DFT results

compound  case  theory  result
rhombohedral BaTiO3  Ca_Ba center, 1 in 9  HSE  substitution energy 0.22 eV
Bi2SSe2  neutral Se vacancy (3-fold site) in a sheet, 35-atom cell, from the pure elements  r²SCAN  formation energy 1.75 eV